Simulation summary

optB88-vdW//r2SCAN+rVV10 predicts that the reaction O-H* + Ru(cymene)(chd) → O-Ru(chd)(cymene·H)* (Ru(cymene)(chd) = (1,3-cyclohexadiene)(p-cymene)ruthenium) on wurtzite CoO(0001) with 5.7 bridging OH per nm² (a model of cobalt's native oxide) (1.40 nm² cell) (remark: not checked against measurements; this method nearly closes the oxide's gap) has a reaction energy from the separated reactants to the adsorbed products of -0.52 eV.

HSE06-D3(BJ)//r2SCAN+rVV10 gives the reaction Mo(cht)(CO)3 → C10H7MoO3* + H* (by C-H scission; Mo(cht)(CO)3 = tricarbonyl(cycloheptatriene)molybdenum) on amorphous WO3 with 4.1 × 10¹⁴ OH/cm² (model of W native oxide) (simulation cell cross-section 1.46 nm²) (remark: not checked against measurements; one patch of a glass that a learned potential made) a reaction energy from the separated reactants to the adsorbed products of 0.19 eV.

transition-state theory on optB88-vdW//r2SCAN+rVV10 predicts that the reaction [C6H6N]* + MoO2Cl2 → Cl* + [C6H6N]MoO2Cl at a full inhibitor layer of aniline (bound by aniline → C6H6N* + ½ H2; 3.7 per nm²) on clean (110) facet of Cu (A = 1.08 nm², P = 10 Pa) (remark: not checked against measurements; from a constrained structure, not a true saddle; the top may be a constrained point on the way into the layer; with estimated vibrations) has a common logarithm of the net per-site reaction rate in s⁻¹ at 250 °C, competition from other reactions ignored of -0.5, a common logarithm of the net per-site reaction rate in s⁻¹ at 400 °C, competition from other reactions ignored of -0.5 and a common logarithm of the net per-site reaction rate in s⁻¹ at 550 °C, competition from other reactions ignored of -0.4.

transition-state theory on HSE06-D3(BJ)//r2SCAN+rVV10 gives the reaction N-H* + HfCl4 → N-HfCl3* + HCl at a full inhibitor layer of octylphosphonic acid (bound by OctPO3H2 + NH2* → PC8H18O3* + NH3; 4.3 per nm²), less one molecule per cell, on a-Si3N4 with 4.3 NH2/nm² and 4.3 NH/nm² (A = 1.16 nm², P = 10 Pa) (remark: not checked against measurements; its edge-sharing tetrahedra may be unusually reactive; one patch of a glass that a learned potential made; the reference layer relaxed to a lower form; the slab has a lower form; with estimated vibrations) a log10 of the rate constant from the adsorbed state in s⁻¹ at 250 °C of -0.8.

transition-state theory on optB88-vdW//r2SCAN+rVV10 predicts that the reaction SiH(NMe2)3 → Si(NMe2)3* + H* (SiH(NMe2)3 = tris(dimethylamino)silane) at a full inhibitor layer of butanethiol (bound by BuSH → C4H9S* + ½ H2; 5.7 per nm²), less one molecule per cell, on clean (0001) facet of Ru (A = 1.57 nm², P = 10 Pa) (remark: not checked against measurements; a higher saddle may lie on the way; with estimated vibrations) has an Arrhenius parameter E_a for the rate constant from the adsorbed state at 250 °C of 3.05 eV, a log10 of the rate constant from the adsorbed state in s⁻¹ at 250 °C of -19.0, a log10 k_r (reverse reaction, k_r in s⁻¹) at 250 °C of 5.0 and a log10 of the fraction of impinging molecules that react at 250 °C of -30.5.

transition-state theory on optB88-vdW//r2SCAN+rVV10 predicts that MoO2Cl2 adsorbed on a full inhibitor layer of methanesulfonic acid (bound by MeSO3H → CH3SO3* + ½ H2; 5.6 per nm²) on bare TiN(100) slab (simulation cell cross-section 1.78 nm²) (remark: not checked against measurements; its electronic state is in doubt; with estimated vibrations) has a log10 of the molecular desorption rate constant in s⁻¹ at 250 °C of 12.9.

r2SCAN+rVV10 gives the reaction MoO2Cl2 → MoO2Cl* + Cl* on bare β-Mo2N(001) (1.44 nm² cell) (remark: not checked against measurements; its electronic state is in doubt; r2SCAN+rVV10's magnetism here may be an artefact; the slab has a lower form) a reaction energy from the separated reactants to the adsorbed products of -5.44 eV.

optB88-vdW//r2SCAN+rVV10 gives an inhibitor layer of trimethoxy(propyl)silane (bound by Si(nPr)(OMe)3 → SiC6H15O3* + ½ H2) on bare cubic TaN(100), distorted (1.54 nm² cell) (remark: r2SCAN+rVV10 missed its lab check on layers' densities and losses; its electronic state is in doubt) a ΔE_rxn per added molecule, 0 → 0.6 nm⁻² of -2.70 eV.